## Ag1 La1 O1 Se1 (space group P4/nmm)
GW (G₀W₀@r2SCAN) results
calculated energy gap: 2.3 eV